Nb substituting for Zr in Zr2V3W (space group R-3m) (12.5% Nb) was studied in HSE12s, where its D(E) averaged from about 0.4 eV below to about 0.4 eV above EF equals 1.180 states/eV per atom.

Nb-site Ta (site 1 of 2) in Ti3Nb2W2N7 (space group P3m1) (with 16.7% tantalum) was studied in TM, where its D(E) averaged from about 0.4 eV below to about 0.4 eV above EF equals 0.363 states/eV per atom.

Hf6CoSe2 (space group P31m) was studied in HSE06, where its D(E) averaged from about 0.4 eV below to about 0.4 eV above EF equals 0.436 states/eV per atom.

Within r2SCAN+SOC, Al2AsSb (space group R-3m) is found to have a D(E) averaged from about 0.4 eV below to about 0.4 eV above EF of 0.322 states/eV per atom.